Computed values

[DFT (PBEsol)] OH-terminated amorphous SiO₂ (4.1 OH nm⁻²), band of the O-H stretch of OH bonded to Si (one mode per cell) at the reacting site before the step O-H* + SiMe3(OEt) → O-SiMe3* + EtOH, 1.5 nm² supercell (remark: not checked against measurements; one small patch, and a learned potential made the glass; rough, from few k-points): infrared intensity per cell, sum of the two in-plane polarizations = 140 km/mol
[DFT (PBEsol)] β-Si₃N₄(0001) with 6.0 NH₂/nm² and 6.0 NH/nm², band of the bend of NH bonded to two Si (the 2nd highest in wavenumber of 4 such; one mode per cell) at the reacting site after the step N-H* + Si(nPr)Cl3 → N-Si(nPr)Cl2* + HCl, 1.5 nm² supercell (remark: not checked against measurements; the product may have lower forms): integrated IR absorption intensity per cell, polarised along the surface normal = 0.1 km/mol
[DFT (PBEsol)] NH₂/H-terminated Si(100)-(2×1) (one of each per dimer, all NH₂ on the same side of the dimer row), band of the Hf-Cl stretch of Cl bonded to Hf (mixed with the motion of the slab's own bonds; the higher in wavenumber of 2 such; one mode per cell) at the reacting site after the step N-H* + HfCl4 → N-HfCl3* + HCl, 1.2 nm² supercell (remark: not checked against measurements; the product may have lower forms; less sure, as it couples to atoms that were held; rough, from few k-points): infrared intensity per cell, sum of the two in-plane polarizations = 26 km/mol
[rev-vdW-DF2] OH-terminated amorphous Al₂O₃ (7.2 OH nm⁻²), band of the O-H stretch of hydrogen-bonded OH bonded to three Al (one mode per cell), 1.1 nm² supercell (remark: not checked against measurements; one small patch, and a learned potential made the glass): integrated IR absorption intensity per cell, polarised along the surface normal = 2.0 km/mol
[rev-vdW-DF2] hydroxylated (1̄11) face of monoclinic-phase HfO₂ with singly coordinated OH at 2.3 nm⁻² and bridging OH at 2.3 nm⁻², band of the Hf-O stretch of O bonded to two Hf (mixed with the skeletal bend at Hf bonded to two Cl and two O; one mode per cell) at the reacting site after the step O-H* + O-HfCl3* → (O)2HfCl2* + HCl (earlier: HfCl4 binds at O-H and loses Cl as HCl), 1.3 nm² supercell (remark: not checked against measurements; the product may have lower forms; less sure, as it couples to atoms that were held): integrated IR absorption intensity per cell, polarised along the surface normal = 19 km/mol